With PBEsol on HSE06 geometries, we obtain for La on Zr's site next to interstitial H in monoclinic ZrO2 [P21/c] (charge -1, spin 1/2, about C1 symmetry, nucleus: Zr with 7 O at 2.14 to 2.23 Å and 1 H at 2.37 Å, with the most spin) (remark: hardly checked against measurements for such a metal; this charge is never the stable one; much of the isotropic part may be the PAW potential's error; the isotropic part is numerically unsure by about 3 MHz; the orbital term is left out, and may be large; the isotropic part lacks core polarization) an isotropic component of the ⁹¹Zr hyperfine tensor of 36.7 MHz.